Calculations on hexagonal Ba₃AgHgSb₃ (space group No. 174) with DFT-r2SCAN yield a net magnetization of 0.00 μB/atom. With r2SCAN+U, we obtain for Tb2CrTaO7 (space group P4122) (remark: 4f moments left out; the magnetic order is undecided) a net magnetization of 0.27 μB/atom. Calculations on hexagonal Mo₂Os₇C (space group No. 187) with DFT-r2SCAN yield a net magnetization of 0.00 μB/atom. With DFT-r2SCAN, we obtain for tetragonal ordered Cs₀.₅Na₀.₅Fe₂As₂ (space group No. 123) a net magnetization of 0.00 μB/atom. Calculations on LiVS2 (space group P31m) with DFT-r2SCAN (remark: the magnetic order is undecided) yield a net magnetization of 0.50 μB/atom. Calculations on tetragonal Ca₂BAsN₄ (space group No. 82) with DFT-r2SCAN yield a net magnetization of 0.00 μB/atom. With DFT-r2SCAN, we obtain for orthorhombic CuGaTeSe (space group No. 25) a net magnetization of 0.00 μB/atom. With DFT-r2SCAN, we obtain for rhombohedral Y₂MgHf₆O₁₆ (space group No. 148) a net magnetization of 0.00 μB/atom. With DFT-HSE06, we obtain for monoclinic ordered Hf₀.₅Ti₀.₅Ta₂O₄N₂ (space group No. 4) a net magnetization of 0.00 μB/atom. Calculations on InGaHf2N2Cl2 (space group P-3) with DFT-r2SCAN yield a net magnetization of 0.00 μB/atom. With r2SCAN+rVV10, we obtain for orthorhombic BaZrO(TeO₃)₂ (space group No. 40) a net magnetization of 0.00 μB/atom. With r2SCAN+rVV10, we obtain for hexagonal Ga₃AsS₃ (space group No. 186) a net magnetization of 0.00 μB/atom. With r2SCAN+rVV10, we obtain for Cs3NbTe4 (space group Pnma) a net magnetization of 0.00 μB/atom. Calculations on Ta2Fe3AlSb (space group R3m) with DFT-r2SCAN yield a net magnetization of 0.00 μB/atom. Calculations on cubic KSrIrWO₆ (space group No. 216) with DFT-PBEsol yield a net magnetization of 0.00 μB/atom. With DFT-r2SCAN, we obtain for MoZn3Ga3 (space group R-3m) a net magnetization of 0.00 μB/atom.